compound & space group & case & theory & remark & result & experiment \\
\hline
ZnS & P3m1 & (11$\bar{2}$0)-plane biaxial strain: -2% & PBEsol+D3 & - & computed smallest direct gap 2.309 eV & unstrained ZnS (sphalerite, F-43m): band gap = 3.6 eV (at Γ) \\
Rh$_2$Ta & Cmcm & (010)-plane biaxial strain: -2.4% & r2SCAN meta-GGA & - & lowest optical phonon at the zone centre (negative if imaginary) 92.26 cm⁻¹ & - \\
NiGe & P4/nmm & at the lattice parameters of NiSi & HSE06 hybrid DFT & - & density of states within about 0.2 eV of the Fermi level 0.206 states/eV per atom; mean Fermi velocity 8.510 10⁵ m/s & - \\
GaCl$_2$Br & C2/m & - & DFT-LDA & - & volume 27.7 Å³ per atom & - \\
CoB & Cmcm & - & HSE06 hybrid DFT & without LO-TO splitting & top optical phonon 727 cm⁻¹ & - \\
Al$_2$MnCr$_3$ & P4mm & - & r2SCAN meta-GGA & - & density 6.074 g/cm³; mean distance to the nearest neighbour 2.424 Å; lattice constant a 2.887 Å; lattice constant c 8.686 Å; mean distance from the Al site to its 14 nearest neighbours 2.698 Å & - \\
rock-salt GaN & Fm$\bar{3}$m & - & sX-LDA & - & computed band gap 1.64 eV & GaN (phase not stated): band gap = 3.4 eV (direct, approximate) \\
MoTiSi$_2$ & Pmm2 & - & PBEsol+DMFT & - & largest lasting moment of a d shell in the paramagnet 0.091 μB; largest instantaneous moment of a d shell 1.725 μB; mass enhancement of the quasiparticles 1.103 & - \\
PbSe$_2$ & Pa$\bar{3}$ & - & SevenNet-0 (machine-learned potential) & - & volume 32.4 Å³ per atom & - \\
NaCl-type MgSe & - & - & WC & doubtful: it includes the strain energy of another functional's geometry & energy of formation -1.28 eV per atom & formation enthalpy = -272 kJ/mol (NaCl type (B1), 298 K) \\
Si$_2$MoVN$_4$ & P3m1 & - & LAK & - & computed band gap 0.00 eV & - \\
VZrS$_4$ & P2/m & - & rVV10 & - & energy of formation -1.27 eV per atom & - \\